HSE06 hybrid DFT predicts that Nb2RuIrO8 [Imm2] (+1.5% biaxial strain in the (001) plane, other dimensions held) has a largest on-site spin moment of 0.820 μ_B.
HSE06 hybrid DFT predicts that TiTaO4 [C2/m] has a largest on-site spin moment of 0.800 μ_B.